- 2H-SnS2 [P-3m1], sheet, 3 layers: r²SCAN+D3(BJ) me* 0.38 m0
- InAsO4 [Cmcm], Pb substituting for In, 1 in 8: PBEsol+D3(BJ) M_tot per cell 0.914 Bohr magnetons, maximum spin magnetic moment on a single atom 0.232 Bohr magnetons
- Pt4Ni3Sn [I4/mmm], (100) facet, 7.8-Å-thick slab: AM05 (remark: doubtful: it includes the strain energy of another functional's geometry) surface energy σ 2.21 J m⁻²
- dicalcium stannate [Pbam], (100) facet, 8.6-Å-thick slab: HSE12s (remark: doubtful: it includes the strain energy of another functional's geometry) surface energy σ 1.74 J m⁻²
- ordered Hf0.25Zr0.25Ti0.5N [P4mm], Pb incorporated on the Ti sublattice (Pb_Ti) (site 2 of 2), on 1 of 8 sublattice sites: HSE12 average DOS within approximately ±0.4 eV of the Fermi level 0.228 states/eV per atom
- Co3Ni4Al7 [Pm], neutral Co vacancy (site 2 of 3), 28-atom cell: r²SCAN+rVV10 average DOS within approximately ±0.4 eV of the Fermi level 0.491 states/eV per atom
- HT-TiPtGe [Pnma], (001) surface, 7.5 Å film: r2SCAN work function Φ 4.40 eV
- RbMoTeO6 [P312], (11-20) facet, 10.7-Å-thick slab: TM (remark: doubtful: it includes the strain energy of another functional's geometry) surface energy σ 0.01 J m⁻²
- Rh8PbGe5Si2 [P1], dopants on nearby sites: PBEsol (remark: doubtful: the reference from which the result counts may be unsound) E_int of the pair (< 0 for attraction) -0.075 eV
- Ta3Nb4C2N5 [P3m1], S incorporated on the N sublattice (S_N) (site 1 of 5), dopant: S, 6.67%: PBEsol average DOS within approximately ±0.4 eV of the Fermi level 0.323 states/eV per atom
- LaCrB4 [Cmmm]: TM calculated bandgap 0.00 eV
- tetragonal platinous sulfide, Ag incorporated on the Pt sublattice (Ag_Pt), on 1 of 16 sublattice sites: WC (remark: doubtful) M_tot per cell 0.030 Bohr magnetons, maximum spin magnetic moment on a single atom 0.006 Bohr magnetons